Calculated properties

| formula | space group | case | functional | result | observed |
|---|---|---|---|---|---|
| Sr2TiPbO6 | P4/mmm | under 1.5 GPa | GGA-PBE | lattice constant a 4.114 Å; lattice constant c 8.177 Å; density 6.316 g/cm³; mean distance to the nearest neighbour 2.158 Å; shortest distance from Pb to its first shell of neighbours 2.057 Å; longest distance from Pb to its first shell of neighbours 2.187 Å | - |
| ScB5As6 | Amm2 | - | rev-vdW-DF2 | volume 16.1 Å³ per atom | - |
| Li4AuCuSb2 | R3m | +2% biaxial strain in the (0001) plane | PET-OMat-S (machine-learned potential) | lowest optical phonon at the zone centre (negative if imaginary) 33.14 cm⁻¹ | - |
| zinc-blende cadmium monoxide | - | - | PBE0 | theoretical band gap 1.64 eV | CdO (Fm-3m): optical gap = 2.2 eV |
| Zr2SnPtTe8 | - | 2D slab | GGA-PBE | work function 4.89 eV | - |
| MgCdZn3O5 | R3m | (10-10) plane strained biaxially by +1.5% | GGA-PBE | energy relative to the unstrained cell 2.915 meV/atom; mean in-plane stress, positive in tension 2.544 GPa | - |
| TaMo5 | P2/m | - | GGA-PBE | density of states within about 0.2 eV of the Fermi level 0.506 states/eV per atom | - |
| CsLiTa2O6 | Pmm2 | - | SevenNet-0 (machine-learned potential) | lowest optical phonon at the zone centre (negative if imaginary) 60.14 cm⁻¹ | - |
| AlBNP | P3m1 | (0001) plane strained biaxially by -3% | GGA-PBEsol | strain normal to the (0001) plane 0.936 % | - |
| La2YAl3O9 | Cmmm | (001) plane strained biaxially by +3.6% | GGA-PBE | lattice constant a 5.540 Å; lattice constant b 16.60 Å; lattice constant c 3.687 Å; density 5.793 g/cm³; mean distance to the nearest neighbour 2.057 Å; shortest distance from La to its first shell of neighbours 2.698 Å | - |
| ZrTi3N4 | C2/m | - | GGA-PBEsol | density of states within about 0.2 eV of the Fermi level 0.400 states/eV per atom | - |
| YOI (yttrium oxide iodide) | P4/nmm | - | GGA-PBE | electron effective mass 1.58 electron masses | - |
| SiGe2C | P3m1 | - | rev-vdW-DF2 | density 4.591 g/cm³; mean distance to the nearest neighbour 2.061 Å; lattice constant a 3.106 Å; lattice constant c 8.023 Å; mean distance from the Si site to its first shell of neighbours 1.852 Å | - |
| InGa2AlO6 | R3 | - | MACE-MPA-0 (machine-learned potential) | shear modulus (Hill average) 82.62 GPa; Young's modulus (Hill average) 215.9 GPa; elastic constant C11 332.0 GPa; elastic constant C12 152.4 GPa; elastic constant C13 108.4 GPa; elastic constant C33 285.4 GPa | - |
| BaAg2Se2 | P-3m1 | - | GGA-PBE | formation energy -0.88 eV per atom | - |
| AlP (aluminum monophosphide) | P-6m2 | under 2 GPa | GFN1-xTB (tight binding) | volume 17.7 Å³ per atom | - |
| SiGe2N4 | P2_1/m | - | r²SCAN | volume 11.7 Å³ per atom | - |
| Zn4S3Se | P3m1 | +1.5% equibiaxial strain in (0001), other strain components zero | GLLB-SC | theoretical band gap 2.81 eV | - |
| In2CS | P3m1 | (0001) plane strained biaxially by -1% | GGA-PBEsol | lattice constant a 3.752 Å; lattice constant c 6.654 Å; density 5.602 g/cm³; mean distance to the nearest neighbour 2.261 Å; shortest distance from S to its first shell of neighbours 2.538 Å; longest distance from S to its first shell of neighbours 2.748 Å | - |
| Hf3V2Se8Te2 | P3m1 | +1.5% [1-100] uniaxial strain | LDA | theoretical band gap 0.00 eV | - |
| NaO3F | P2_13 | - | SevenNet-l3i5 (machine-learned potential) | formation energy -0.41 eV per atom | - |
| Ga4AsP3 | P-43m | - | GFN1-xTB (tight binding) | volume 22.8 Å³ per atom | - |
| Pb2SnTiO6 | P4/mmm | under 12 GPa | GGA-PBEsol | theoretical smallest direct gap 1.749 eV | - |
| BiSbSTe2 | R3m | - | GW (G0W0@PBE) | theoretical band gap 0.71 eV | - |